Benchmark for Ca5Ga2Sb6 (Pbam)

Bulk modulus. Calculations give 44 GPa with r2SCAN+rVV10. Measurements give 40.9 GPa (speed of sound).

Band gap. Calculations give 0.13 eV with r2SCAN, 0.37 eV with HSE06 and 0.11 eV with r2SCAN+rVV10. Experiment gives 0.43 eV (orthorhombic).

Shear modulus. Calculations give 27.1 GPa with r2SCAN+rVV10. In the lab it is 23.5 GPa (speed of sound).